{"compound": "Ga₄Te₃Se", "space_group": "No. 6", "method": "HISS+SOC", "remark": "doubtful: it includes the strain energy of another functional's geometry", "energy of mixing from GaSe and GaTe in the R3m structure [meV/atom]": 16.82}